{"formula": "GaAl3P2Bi2", "sg": "R3m", "case": "+0.75% biaxial strain in the (0001) plane", "xc": "MACE-MPA-0 (machine-learned potential)", "lowest ω_opt(Γ) (< 0 if imaginary) [1/cm]": 34.91}
{"formula": "GaSc6N7", "sg": "Immm", "xc": "MACE-MPA-0 (machine-learned potential)", "lowest ω_opt(Γ) (< 0 if imaginary) [1/cm]": -57.61}
{"formula": "Nb4InGaC2", "sg": "P-6m2", "xc": "GGA-PBEsol", "lowest ω_opt(Γ) (< 0 if imaginary) [1/cm]": 74.46, "phonon-limited basal-plane resistivity at 300 K [uOhm cm]": 18.50, "phonon-induced electrical resistivity in the c direction at 300 K [uOhm cm]": 53.30, "electron-phonon coupling strength λ": 0.364, "mean free path of electrons at 300 K [nm]": 6.253}
{"formula": "Zn4CdSe5", "sg": "R3m", "case": "-2.25% (0001) biaxial strain, out-of-plane dimension fixed", "xc": "r²SCAN", "lowest ω_opt(Γ) (< 0 if imaginary) [1/cm]": 28.11}
{"formula": "Al2NiZn2Zr3Mg", "sg": "Amm2", "xc": "GGA-PBEsol", "lowest ω_opt(Γ) (< 0 if imaginary) [1/cm]": 125.9}
{"formula": "NiPtCu8", "sg": "P4/m", "case": "+0.8% biaxial strain in the (001) plane", "xc": "GGA-PBEsol", "lowest ω_opt(Γ) (< 0 if imaginary) [1/cm]": 113.7}
{"formula": "tellurium(IV) oxide", "sg": "C2", "xc": "GGA-PBEsol", "lowest ω_opt(Γ) (< 0 if imaginary) [1/cm]": 106.6}
{"formula": "B2NP", "sg": "P3m1", "case": "(10-10) biaxial strain, ε = +2%", "xc": "GGA-PBEsol", "lowest ω_opt(Γ) (< 0 if imaginary) [1/cm]": 272.9}